Relaxed structures from a DFT study of the reaction ZnEt* → Zn* + Et* (further dissociation; following ZnEt2 → ZnEt* + Et*; the grafted Zn is bonded to one O of the surface) on bare wurtzite ZnO(10-10)

They can include metastable forms and reference structures, such as a clean host or a free molecule. Learned potentials proposed many of the starting structures, and made any amorphous part.

A slab (C4H10O64Zn65), relaxed in r2SCAN+rVV10 with the first 64 atoms held:
143
Lattice="12.9027 0 0 0 10.3924 0 0 0 25" pbc="T T F"
O 1.611 1.972 6
O 4.837 1.972 6
O 8.062 1.972 6
O 11.288 1.972 6
O 1.611 7.168 6
O 4.837 7.168 6
O 8.062 7.168 6
O 11.288 7.168 6
Zn 1.607 0.163 6.344
Zn 4.833 0.163 6.344
Zn 8.059 0.163 6.344
Zn 11.284 0.163 6.344
Zn 1.607 5.359 6.344
Zn 4.833 5.359 6.344
Zn 8.059 5.359 6.344
Zn 11.284 5.359 6.344
Zn 3.224 2.578 6.815
Zn 6.45 2.578 6.815
Zn 9.675 2.578 6.815
Zn 12.901 2.578 6.815
Zn 3.224 7.774 6.815
Zn 6.45 7.774 6.815
Zn 9.675 7.774 6.815
Zn 12.901 7.774 6.815
O 3.22 4.541 6.964
O 6.446 4.541 6.964
O 9.671 4.541 6.964
O 12.897 4.541 6.964
O 3.22 9.737 6.964
O 6.446 9.737 6.964
O 9.671 9.737 6.964
O 12.897 9.737 6.964
O 0.003 1.941 8.765
O 3.228 1.941 8.765
O 6.454 1.941 8.765
O 9.68 1.941 8.765
O 0.003 7.137 8.765
O 3.228 7.137 8.765
O 6.454 7.137 8.765
O 9.68 7.137 8.765
Zn -0.001 5.179 8.878
Zn 3.225 5.179 8.878
Zn 6.45 5.179 8.878
Zn 9.676 5.179 8.878
Zn -0.001 10.376 8.878
Zn 3.225 10.376 8.878
Zn 6.45 10.376 8.878
Zn 9.676 10.376 8.878
Zn 1.616 2.556 9.675
Zn 4.841 2.556 9.675
Zn 8.067 2.556 9.675
Zn 11.293 2.556 9.675
Zn 1.616 7.752 9.675
Zn 4.841 7.752 9.675
Zn 8.067 7.752 9.675
Zn 11.293 7.752 9.675
O 1.612 4.53 9.758
O 4.838 4.53 9.758
O 8.064 4.53 9.758
O 11.289 4.53 9.758
O 1.612 9.726 9.758
O 4.838 9.726 9.758
O 8.064 9.726 9.758
O 11.289 9.726 9.758
O 1.635 7.118 11.537
O 1.618 1.95 11.566
O 4.841 1.925 11.561
O 8.077 1.93 11.568
O 11.283 1.941 11.562
Zn 1.629 5.154 11.638
Zn 4.831 5.174 11.643
Zn 8.064 5.163 11.642
Zn 11.281 5.164 11.637
O 8.068 7.143 11.576
O 11.283 7.132 11.554
O 4.808 7.151 11.583
Zn 1.659 10.374 11.602
Zn 11.242 10.366 11.602
Zn 4.841 10.338 11.651
Zn 8.073 10.344 11.657
Zn 3.239 2.589 12.449
Zn 6.456 2.581 12.438
Zn 12.895 2.613 12.424
Zn 0.028 7.73 12.443
Zn 6.438 7.776 12.447
O 0.001 9.704 12.382
Zn 9.683 2.586 12.473
O 6.447 4.543 12.546
O 0.002 4.555 12.534
Zn 3.177 7.77 12.526
Zn 9.693 7.775 12.47
O 3.23 4.545 12.574
O 9.673 4.546 12.559
O 3.218 9.742 12.575
O 6.457 9.738 12.57
O 9.691 9.74 12.597
Zn 12.882 10.347 14.174
O 12.9 1.918 14.324
O 0.039 7.181 14.31
O 3.223 1.911 14.36
O 6.452 1.945 14.359
O 9.711 1.932 14.385
O 3.137 7.201 14.432
O 6.441 7.151 14.373
O 9.704 7.171 14.399
Zn 0.011 5.23 14.467
Zn 3.203 5.23 14.522
Zn 6.451 5.178 14.496
Zn 9.691 5.191 14.504
Zn 3.211 10.331 14.505
Zn 6.459 10.368 14.524
Zn 9.746 10.357 14.553
Zn 1.61 2.761 14.924
Zn 4.828 2.772 14.954
Zn 8.08 2.754 14.96
Zn 4.802 7.937 14.99
Zn 8.06 7.964 14.975
Zn 11.321 2.752 15.058
Zn 11.353 7.91 15.056
O 1.595 4.553 15.309
O 4.826 4.581 15.301
O 8.07 4.567 15.299
O 11.312 4.584 15.296
O 1.513 9.775 15.284
O 4.831 9.759 15.33
O 8.099 9.778 15.329
O 11.435 9.777 15.35
Zn 1.568 7.704 15.567
Zn 0.479 10.217 16.768
H 12.057 6.237 16.946
H 10.935 1.526 17.013
H 12.269 2.703 17.283
H 11.775 7.966 17.317
C 0.985 7.344 17.44
C 12.382 7.078 17.573
C 11.674 1.9 17.739
H 1.531 6.45 17.757
H 1.29 8.129 18.146
C 12.557 0.752 18.237
H 11.1 2.376 18.539
H 12.076 6.827 18.596
H 11.95 0.021 18.779
H 0.403 1.124 18.939

A slab (C4H10O64Zn65), relaxed in r2SCAN+rVV10 with the first 64 atoms held:
143
Lattice="12.9027 0 0 0 10.3924 0 0 0 25" pbc="T T F"
O 1.611 1.972 6
O 4.837 1.972 6
O 8.062 1.972 6
O 11.288 1.972 6
O 1.611 7.168 6
O 4.837 7.168 6
O 8.062 7.168 6
O 11.288 7.168 6
Zn 1.607 0.163 6.344
Zn 4.833 0.163 6.344
Zn 8.059 0.163 6.344
Zn 11.284 0.163 6.344
Zn 1.607 5.359 6.344
Zn 4.833 5.359 6.344
Zn 8.059 5.359 6.344
Zn 11.284 5.359 6.344
Zn 3.224 2.578 6.815
Zn 6.45 2.578 6.815
Zn 9.675 2.578 6.815
Zn 12.901 2.578 6.815
Zn 3.224 7.774 6.815
Zn 6.45 7.774 6.815
Zn 9.675 7.774 6.815
Zn 12.901 7.774 6.815
O 3.22 4.541 6.964
O 6.446 4.541 6.964
O 9.671 4.541 6.964
O 12.897 4.541 6.964
O 3.22 9.737 6.964
O 6.446 9.737 6.964
O 9.671 9.737 6.964
O 12.897 9.737 6.964
O 0.003 1.941 8.765
O 3.228 1.941 8.765
O 6.454 1.941 8.765
O 9.68 1.941 8.765
O 0.003 7.137 8.765
O 3.228 7.137 8.765
O 6.454 7.137 8.765
O 9.68 7.137 8.765
Zn -0.001 5.179 8.878
Zn 3.225 5.179 8.878
Zn 6.45 5.179 8.878
Zn 9.676 5.179 8.878
Zn -0.001 10.376 8.878
Zn 3.225 10.376 8.878
Zn 6.45 10.376 8.878
Zn 9.676 10.376 8.878
Zn 1.616 2.556 9.675
Zn 4.841 2.556 9.675
Zn 8.067 2.556 9.675
Zn 11.293 2.556 9.675
Zn 1.616 7.752 9.675
Zn 4.841 7.752 9.675
Zn 8.067 7.752 9.675
Zn 11.293 7.752 9.675
O 1.612 4.53 9.758
O 4.838 4.53 9.758
O 8.064 4.53 9.758
O 11.289 4.53 9.758
O 1.612 9.726 9.758
O 4.838 9.726 9.758
O 8.064 9.726 9.758
O 11.289 9.726 9.758
O 1.635 7.118 11.538
O 1.619 1.95 11.566
O 4.841 1.925 11.561
O 8.077 1.93 11.568
O 11.284 1.941 11.562
Zn 1.629 5.154 11.638
Zn 4.831 5.174 11.643
Zn 8.063 5.163 11.641
Zn 11.281 5.164 11.637
O 8.068 7.143 11.576
O 11.284 7.133 11.555
O 4.808 7.151 11.584
Zn 1.659 10.373 11.602
Zn 11.243 10.365 11.603
Zn 4.841 10.338 11.651
Zn 8.072 10.344 11.656
Zn 3.239 2.59 12.448
Zn 6.456 2.581 12.438
Zn 12.895 2.612 12.424
Zn 0.029 7.731 12.444
Zn 6.438 7.777 12.447
O 0.002 9.705 12.385
Zn 9.683 2.586 12.472
O 6.447 4.542 12.546
O 0.002 4.555 12.535
Zn 3.177 7.77 12.526
Zn 9.693 7.775 12.469
O 3.23 4.546 12.574
O 9.673 4.546 12.558
O 3.218 9.742 12.575
O 6.457 9.738 12.57
O 9.69 9.74 12.596
Zn 12.881 10.347 14.179
O -0.001 1.919 14.324
O 0.04 7.18 14.311
O 3.224 1.912 14.36
O 6.452 1.945 14.359
O 9.71 1.932 14.384
O 3.137 7.201 14.433
O 6.441 7.151 14.372
O 9.704 7.169 14.397
Zn 0.01 5.229 14.468
Zn 3.203 5.23 14.523
Zn 6.451 5.178 14.496
Zn 9.691 5.19 14.503
Zn 3.213 10.332 14.504
Zn 6.458 10.369 14.524
Zn 9.743 10.357 14.55
Zn 1.611 2.764 14.922
Zn 4.829 2.773 14.953
Zn 8.08 2.755 14.959
Zn 4.803 7.937 14.99
Zn 8.061 7.964 14.974
Zn 11.321 2.75 15.059
Zn 11.353 7.91 15.053
O 1.595 4.555 15.31
O 4.826 4.582 15.301
O 8.07 4.568 15.3
O 11.311 4.582 15.297
O 1.516 9.775 15.285
O 4.831 9.76 15.331
O 8.098 9.777 15.329
O 11.431 9.777 15.348
Zn 1.569 7.703 15.567
Zn 0.497 10.217 16.775
H 10.945 1.515 17.003
H 12.072 6.221 16.953
H 12.27 2.7 17.285
H 11.768 7.948 17.306
C 0.984 7.354 17.443
C 12.385 7.07 17.573
C 11.676 1.893 17.735
H 1.541 6.472 17.771
H 1.276 8.15 18.143
C 12.562 0.749 18.238
H 11.093 2.364 18.532
H 12.079 6.825 18.597
H 11.955 0.015 18.775
H 0.402 1.126 18.944

A slab (C4H10O64Zn65), relaxed in r2SCAN+rVV10 with the first 64 atoms held:
143
Lattice="12.9027 0 0 0 10.3924 0 0 0 25" pbc="T T F"
O 1.611 1.972 6
O 4.837 1.972 6
O 8.062 1.972 6
O 11.288 1.972 6
O 1.611 7.168 6
O 4.837 7.168 6
O 8.062 7.168 6
O 11.288 7.168 6
Zn 1.607 0.163 6.344
Zn 4.833 0.163 6.344
Zn 8.059 0.163 6.344
Zn 11.284 0.163 6.344
Zn 1.607 5.359 6.344
Zn 4.833 5.359 6.344
Zn 8.059 5.359 6.344
Zn 11.284 5.359 6.344
Zn 3.224 2.578 6.815
Zn 6.45 2.578 6.815
Zn 9.675 2.578 6.815
Zn 12.901 2.578 6.815
Zn 3.224 7.774 6.815
Zn 6.45 7.774 6.815
Zn 9.675 7.774 6.815
Zn 12.901 7.774 6.815
O 3.22 4.541 6.964
O 6.446 4.541 6.964
O 9.671 4.541 6.964
O 12.897 4.541 6.964
O 3.22 9.737 6.964
O 6.446 9.737 6.964
O 9.671 9.737 6.964
O 12.897 9.737 6.964
O 0.003 1.941 8.765
O 3.228 1.941 8.765
O 6.454 1.941 8.765
O 9.68 1.941 8.765
O 0.003 7.137 8.765
O 3.228 7.137 8.765
O 6.454 7.137 8.765
O 9.68 7.137 8.765
Zn -0.001 5.179 8.878
Zn 3.225 5.179 8.878
Zn 6.45 5.179 8.878
Zn 9.676 5.179 8.878
Zn -0.001 10.376 8.878
Zn 3.225 10.376 8.878
Zn 6.45 10.376 8.878
Zn 9.676 10.376 8.878
Zn 1.616 2.556 9.675
Zn 4.841 2.556 9.675
Zn 8.067 2.556 9.675
Zn 11.293 2.556 9.675
Zn 1.616 7.752 9.675
Zn 4.841 7.752 9.675
Zn 8.067 7.752 9.675
Zn 11.293 7.752 9.675
O 1.612 4.53 9.758
O 4.838 4.53 9.758
O 8.064 4.53 9.758
O 11.289 4.53 9.758
O 1.612 9.726 9.758
O 4.838 9.726 9.758
O 8.064 9.726 9.758
O 11.289 9.726 9.758
O 1.632 7.117 11.536
O 1.608 1.949 11.567
O 4.845 1.923 11.559
O 8.078 1.93 11.568
O 11.286 1.942 11.564
Zn 1.629 5.153 11.639
Zn 4.833 5.17 11.643
Zn 8.061 5.163 11.642
Zn 11.282 5.168 11.638
O 4.823 7.143 11.568
O 8.059 7.143 11.576
O 11.294 7.14 11.567
Zn 4.846 10.337 11.648
Zn 1.646 10.373 11.602
Zn 11.246 10.365 11.604
Zn 8.071 10.344 11.657
Zn 3.237 2.576 12.443
Zn 6.457 2.581 12.441
Zn 12.892 2.625 12.428
O 12.899 9.7 12.403
Zn 9.683 2.587 12.471
O 0 4.569 12.55
Zn 0.045 7.726 12.463
Zn 3.197 7.774 12.498
Zn 6.429 7.771 12.47
Zn 9.682 7.78 12.45
O 3.231 4.529 12.561
O 6.448 4.542 12.551
O 9.674 4.547 12.556
O 3.216 9.747 12.558
O 6.458 9.733 12.569
O 9.691 9.744 12.598
Zn 12.865 10.363 14.192
O 12.893 1.93 14.331
O 3.22 1.896 14.353
O 6.451 1.937 14.358
O 9.71 1.942 14.388
O 0.06 7.191 14.362
O 3.165 7.187 14.363
O 6.428 7.152 14.395
O 9.693 7.17 14.381
Zn 0.011 5.226 14.497
Zn 3.208 5.232 14.498
Zn 6.442 5.179 14.503
Zn 9.684 5.191 14.501
Zn 3.215 10.312 14.486
Zn 6.447 10.358 14.522
Zn 9.73 10.37 14.556
Zn 1.618 2.76 14.917
Zn 4.823 2.758 14.95
Zn 8.071 2.755 14.961
Zn 11.333 7.946 14.971
Zn 8.051 7.964 14.976
Zn 11.315 2.771 15.062
Zn 4.78 7.907 15.076
O 1.608 4.55 15.303
O 4.818 4.566 15.3
O 8.066 4.568 15.299
O 11.303 4.602 15.311
O 1.508 9.767 15.273
O 4.825 9.755 15.329
O 8.092 9.777 15.331
O 11.416 9.779 15.36
Zn 1.591 7.688 15.556
Zn 0.564 10.25 16.783
H 10.996 1.519 17.03
H 3.966 6.458 17.037
H 12.319 2.711 17.285
H 4.009 8.218 17.373
C 2.006 7.333 17.461
C 3.528 7.266 17.641
C 11.735 1.906 17.748
H 1.552 6.381 17.748
H 1.593 8.086 18.146
C 12.63 0.767 18.249
H 11.163 2.378 18.552
H 3.831 7.058 18.674
H 12.03 0.031 18.79
H 0.473 1.148 18.949

A slab (C4H10O64Zn65), relaxed in r2SCAN+rVV10 with the first 64 atoms held:
143
Lattice="12.9027 0 0 0 10.3924 0 0 0 25" pbc="T T F"
O 1.611 1.972 6
O 4.837 1.972 6
O 8.062 1.972 6
O 11.288 1.972 6
O 1.611 7.168 6
O 4.837 7.168 6
O 8.062 7.168 6
O 11.288 7.168 6
Zn 1.607 0.163 6.344
Zn 4.833 0.163 6.344
Zn 8.059 0.163 6.344
Zn 11.284 0.163 6.344
Zn 1.607 5.359 6.344
Zn 4.833 5.359 6.344
Zn 8.059 5.359 6.344
Zn 11.284 5.359 6.344
Zn 3.224 2.578 6.815
Zn 6.45 2.578 6.815
Zn 9.676 2.578 6.815
Zn 12.901 2.578 6.815
Zn 3.224 7.774 6.815
Zn 6.45 7.774 6.815
Zn 9.676 7.774 6.815
Zn 12.901 7.774 6.815
O 3.22 4.541 6.964
O 6.446 4.541 6.964
O 9.672 4.541 6.964
O 12.897 4.541 6.964
O 3.22 9.737 6.964
O 6.446 9.737 6.964
O 9.672 9.737 6.964
O 12.897 9.737 6.964
O 0.003 1.941 8.765
O 3.228 1.941 8.765
O 6.454 1.941 8.765
O 9.68 1.941 8.765
O 0.003 7.137 8.765
O 3.228 7.137 8.765
O 6.454 7.137 8.765
O 9.68 7.137 8.765
Zn -0.001 5.179 8.878
Zn 3.225 5.179 8.878
Zn 6.45 5.179 8.878
Zn 9.676 5.179 8.878
Zn -0.001 10.376 8.878
Zn 3.225 10.376 8.878
Zn 6.45 10.376 8.878
Zn 9.676 10.376 8.878
Zn 1.616 2.556 9.675
Zn 4.841 2.556 9.675
Zn 8.067 2.556 9.675
Zn 11.293 2.556 9.675
Zn 1.616 7.752 9.675
Zn 4.841 7.752 9.675
Zn 8.067 7.752 9.675
Zn 11.293 7.752 9.675
O 1.612 4.53 9.758
O 4.838 4.53 9.758
O 8.064 4.53 9.758
O 11.289 4.53 9.758
O 1.612 9.726 9.758
O 4.838 9.726 9.758
O 8.064 9.726 9.758
O 11.289 9.726 9.758
O 11.311 7.117 11.535
O 1.62 1.922 11.559
O 4.851 1.929 11.568
O 8.06 1.943 11.564
O 11.285 1.95 11.567
Zn 1.607 5.169 11.643
Zn 4.834 5.163 11.642
Zn 8.058 5.168 11.638
Zn 11.308 5.152 11.639
O 1.597 7.143 11.568
O 4.832 7.143 11.577
O 8.069 7.14 11.568
Zn 8.02 10.365 11.603
Zn 11.326 10.374 11.601
Zn 1.618 10.335 11.651
Zn 4.843 10.343 11.657
Zn 0.012 2.574 12.444
Zn 3.23 2.581 12.441
Zn 9.667 2.627 12.425
Zn 6.456 7.779 12.449
O 9.674 9.698 12.397
Zn 6.455 2.589 12.468
Zn 9.723 7.724 12.463
Zn 3.202 7.77 12.472
Zn 12.874 7.776 12.498
O 0.006 4.528 12.56
O 3.222 4.541 12.552
O 6.448 4.548 12.556
O 9.678 4.571 12.551
O 3.232 9.732 12.571
O 6.465 9.744 12.597
O 12.89 9.749 12.564
Zn 9.651 10.365 14.183
O 9.668 1.932 14.33
O 3.226 1.936 14.358
O 6.484 1.942 14.384
O 12.895 1.894 14.354
O 3.202 7.151 14.397
O 6.464 7.172 14.381
O 9.742 7.193 14.363
O 12.844 7.188 14.361
Zn 3.216 5.179 14.505
Zn 6.457 5.192 14.501
Zn 9.691 5.229 14.5
Zn 12.887 5.234 14.496
Zn 12.883 10.309 14.498
Zn 3.219 10.357 14.524
Zn 6.505 10.371 14.551
Zn 1.596 2.755 14.95
Zn 11.296 2.762 14.917
Zn 4.846 2.755 14.959
Zn 8.109 7.943 14.963
Zn 4.823 7.967 14.978
Zn 8.088 2.774 15.056
Zn 1.555 7.907 15.081
O 1.593 4.564 15.3
O 4.841 4.568 15.301
O 8.078 4.603 15.31
O 11.287 4.551 15.302
O 1.597 9.755 15.331
O 4.868 9.781 15.331
O 11.174 9.769 15.292
O 8.195 9.778 15.353
Zn 11.273 7.693 15.562
Zn 10.166 10.245 16.772
H 7.662 1.456 17.047
H 0.748 6.401 17.002
H 8.953 2.678 17.318
H 0.813 8.158 17.358
C 11.704 7.295 17.455
C 0.325 7.207 17.618
H 11.245 6.341 17.725
C 8.391 1.85 17.77
H 11.305 8.04 18.155
C 9.321 0.732 18.255
H 7.809 2.296 18.582
H 0.636 6.987 18.646
H 8.748 10.365 18.794
H 10.065 1.126 18.95

A slab (C4H10O64Zn65), relaxed in r2SCAN+rVV10 with the first 64 atoms held:
143
Lattice="12.9027 0 0 0 10.3924 0 0 0 27.5" pbc="T T F"
O 1.611 1.972 6
O 4.837 1.972 6
O 8.062 1.972 6
O 11.288 1.972 6
O 1.611 7.168 6
O 4.837 7.168 6
O 8.062 7.168 6
O 11.288 7.168 6
Zn 1.607 0.163 6.344
Zn 4.833 0.163 6.344
Zn 8.059 0.163 6.344
Zn 11.284 0.163 6.344
Zn 1.607 5.359 6.344
Zn 4.833 5.359 6.344
Zn 8.059 5.359 6.344
Zn 11.284 5.359 6.344
Zn 3.224 2.578 6.815
Zn 6.45 2.578 6.815
Zn 9.676 2.578 6.815
Zn 12.901 2.578 6.815
Zn 3.224 7.774 6.815
Zn 6.45 7.774 6.815
Zn 9.676 7.774 6.815
Zn 12.901 7.774 6.815
O 3.22 4.541 6.964
O 6.446 4.541 6.964
O 9.672 4.541 6.964
O 12.897 4.541 6.964
O 3.22 9.737 6.964
O 6.446 9.737 6.964
O 9.672 9.737 6.964
O 12.897 9.737 6.964
O 0.003 1.941 8.765
O 3.228 1.941 8.765
O 6.454 1.941 8.765
O 9.68 1.941 8.765
O 0.003 7.137 8.765
O 3.228 7.137 8.765
O 6.454 7.137 8.765
O 9.68 7.137 8.765
Zn -0.001 5.179 8.878
Zn 3.225 5.179 8.878
Zn 6.45 5.179 8.878
Zn 9.676 5.179 8.878
Zn -0.001 10.376 8.878
Zn 3.225 10.376 8.878
Zn 6.45 10.376 8.878
Zn 9.676 10.376 8.878
Zn 1.616 2.556 9.675
Zn 4.841 2.556 9.675
Zn 8.067 2.556 9.675
Zn 11.293 2.556 9.675
Zn 1.616 7.752 9.675
Zn 4.841 7.752 9.675
Zn 8.067 7.752 9.675
Zn 11.293 7.752 9.675
O 1.612 4.53 9.758
O 4.838 4.53 9.758
O 8.064 4.53 9.758
O 11.289 4.53 9.758
O 1.612 9.726 9.758
O 4.838 9.726 9.758
O 8.064 9.726 9.758
O 11.289 9.726 9.758
O 11.309 7.117 11.536
O 1.619 1.923 11.559
O 4.851 1.93 11.568
O 8.061 1.942 11.564
O 11.285 1.949 11.567
Zn 1.607 5.169 11.643
Zn 4.835 5.162 11.642
Zn 8.058 5.168 11.638
Zn 11.305 5.152 11.639
O 1.597 7.143 11.568
O 4.833 7.142 11.576
O 8.07 7.14 11.568
Zn 1.62 10.337 11.648
Zn 8.022 10.365 11.605
Zn 11.322 10.373 11.603
Zn 4.843 10.344 11.656
Zn 0.011 2.576 12.443
Zn 3.231 2.581 12.441
Zn 9.667 2.624 12.429
Zn 6.457 7.779 12.449
O 9.674 9.701 12.407
Zn 6.457 2.587 12.469
Zn 9.722 7.726 12.464
Zn 3.203 7.771 12.469
Zn 12.873 7.774 12.498
O 0.005 4.53 12.561
O 3.222 4.541 12.552
O 6.449 4.547 12.556
O 9.677 4.569 12.551
O 3.232 9.733 12.57
O 6.464 9.743 12.595
O 12.893 9.747 12.557
Zn 9.638 10.36 14.2
O 9.67 1.929 14.332
O 3.225 1.937 14.358
O 6.483 1.942 14.386
O 12.897 1.898 14.354
O 3.203 7.151 14.393
O 6.466 7.168 14.379
O 9.737 7.191 14.363
O 12.842 7.187 14.364
Zn 3.217 5.179 14.503
Zn 6.458 5.189 14.501
Zn 9.687 5.226 14.499
Zn 12.887 5.232 14.497
Zn 12.895 10.314 14.484
Zn 3.221 10.358 14.523
Zn 6.5 10.37 14.55
Zn 11.295 2.762 14.918
Zn 1.598 2.759 14.95
Zn 4.846 2.755 14.96
Zn 8.106 7.945 14.969
Zn 4.825 7.963 14.975
Zn 8.089 2.768 15.06
Zn 1.556 7.908 15.072
O 1.593 4.567 15.302
O 4.841 4.568 15.302
O 8.078 4.598 15.312
O 11.286 4.552 15.304
O 1.599 9.755 15.331
O 4.865 9.777 15.331
O 11.19 9.769 15.276
O 8.181 9.778 15.354
Zn 11.27 7.689 15.556
Zn 10.27 10.257 16.795
H 7.761 1.461 17.025
H 0.715 6.421 17.048
H 9.041 2.694 17.305
H 0.792 8.18 17.375
C 11.674 7.337 17.463
C 0.292 7.24 17.647
C 8.479 1.865 17.755
H 11.201 6.397 17.756
H 11.275 8.103 18.143
C 9.407 0.754 18.258
H 7.884 2.311 18.558
H 0.588 7.034 18.683
H 8.831 10.39 18.797
H 10.141 1.156 18.959

A slab (C4H10O64Zn65), relaxed in r2SCAN+rVV10 with the first 64 atoms held:
143
Lattice="12.9027 0 0 0 10.3924 0 0 0 27.5" pbc="T T F"
O 1.611 1.972 6
O 4.837 1.972 6
O 8.062 1.972 6
O 11.288 1.972 6
O 1.611 7.168 6
O 4.837 7.168 6
O 8.062 7.168 6
O 11.288 7.168 6
Zn 1.607 0.163 6.344
Zn 4.833 0.163 6.344
Zn 8.059 0.163 6.344
Zn 11.284 0.163 6.344
Zn 1.607 5.359 6.344
Zn 4.833 5.359 6.344
Zn 8.059 5.359 6.344
Zn 11.284 5.359 6.344
Zn 3.224 2.578 6.815
Zn 6.45 2.578 6.815
Zn 9.676 2.578 6.815
Zn 12.901 2.578 6.815
Zn 3.224 7.774 6.815
Zn 6.45 7.774 6.815
Zn 9.676 7.774 6.815
Zn 12.901 7.774 6.815
O 3.22 4.541 6.964
O 6.446 4.541 6.964
O 9.672 4.541 6.964
O 12.897 4.541 6.964
O 3.22 9.737 6.964
O 6.446 9.737 6.964
O 9.672 9.737 6.964
O 12.897 9.737 6.964
O 0.003 1.941 8.765
O 3.228 1.941 8.765
O 6.454 1.941 8.765
O 9.68 1.941 8.765
O 0.003 7.137 8.765
O 3.228 7.137 8.765
O 6.454 7.137 8.765
O 9.68 7.137 8.765
Zn -0.001 5.179 8.878
Zn 3.225 5.179 8.878
Zn 6.45 5.179 8.878
Zn 9.676 5.179 8.878
Zn -0.001 10.376 8.878
Zn 3.225 10.376 8.878
Zn 6.45 10.376 8.878
Zn 9.676 10.376 8.878
Zn 1.616 2.556 9.675
Zn 4.841 2.556 9.675
Zn 8.067 2.556 9.675
Zn 11.293 2.556 9.675
Zn 1.616 7.752 9.675
Zn 4.841 7.752 9.675
Zn 8.067 7.752 9.675
Zn 11.293 7.752 9.675
O 1.612 4.53 9.758
O 4.838 4.53 9.758
O 8.064 4.53 9.758
O 11.289 4.53 9.758
O 1.612 9.726 9.758
O 4.838 9.726 9.758
O 8.064 9.726 9.758
O 11.289 9.726 9.758
O 11.33 7.114 11.529
O 1.616 1.923 11.567
O 4.874 1.935 11.58
O 8.06 1.936 11.555
O 11.268 1.959 11.578
Zn 11.322 5.144 11.632
Zn 1.608 5.17 11.64
Zn 4.826 5.152 11.637
Zn 8.052 5.159 11.638
O 4.825 7.138 11.562
O 8.061 7.139 11.561
O 1.587 7.15 11.577
Zn 8.014 10.372 11.599
Zn 11.33 10.389 11.594
Zn 1.609 10.338 11.661
Zn 4.853 10.357 11.662
Zn 3.244 2.573 12.441
Zn 9.727 7.715 12.422
Zn 3.209 7.778 12.444
Zn 6.443 7.778 12.426
O 9.674 9.689 12.391
Zn 0 2.571 12.453
Zn 6.495 2.58 12.534
Zn 9.629 2.632 12.478
O 3.216 4.536 12.548
O 6.436 4.54 12.523
O 9.691 4.574 12.508
Zn 12.866 7.786 12.504
O 0.015 4.53 12.568
O 3.233 9.74 12.58
O 6.476 9.741 12.627
O 12.877 9.757 12.603
Zn 9.705 0.038 14.126
O 6.427 7.137 14.344
O 9.768 7.171 14.306
O 3.235 1.943 14.369
O 9.629 1.944 14.353
O 12.878 1.906 14.377
O 6.541 1.958 14.426
O 3.215 7.144 14.367
O 12.849 7.193 14.393
Zn 6.454 5.124 14.472
Zn 0 5.217 14.501
Zn 3.224 5.165 14.496
Zn 9.688 5.18 14.455
Zn 12.848 10.332 14.549
Zn 3.229 10.374 14.536
Zn 6.505 0.024 14.561
Zn 1.597 2.757 14.946
Zn 11.247 2.77 14.917
Zn 8.098 7.811 14.856
Zn 4.888 2.736 14.967
Zn 1.591 7.947 14.977
Zn 4.826 7.971 14.96
O 8.081 4.577 15.203
O 1.604 4.566 15.309
O 4.833 4.555 15.304
O 11.296 4.565 15.299
O 1.589 9.764 15.343
O 4.881 9.777 15.347
O 8.215 9.662 15.377
O 11.13 9.78 15.376
Zn 11.301 7.656 15.532
Zn 8.097 2.688 15.584
Zn 9.694 9.868 16.609
H 10.499 6.217 17.446
C 11.016 7.18 17.443
C 8.228 2.341 17.546
H 9.995 1.078 17.713
H 8.358 0.217 17.93
H 8.721 3.249 17.91
H 11.987 7.006 17.914
H 9.195 8.32 17.908
H 7.215 2.361 17.96
C 8.952 1.134 18.116
C 10.235 8.186 18.282
H 10.756 9.16 18.353
H 9.12 1.12 19.201
H 10.066 7.911 19.332
